Computed values

Within r2SCAN+U, CuCr2O6 [No. 2] is found to have a V/N of 12.2 A^3/atom.

Na2Sr2US6 [No. 12] was studied in r2SCAN+rVV10, where its V/N equals 26.0 A^3/atom.